Within r2SCAN meta-GGA, C15 MgZn2 is found to have a lowest optical phonon at the zone centre (negative if imaginary) of 85.25 cm⁻¹.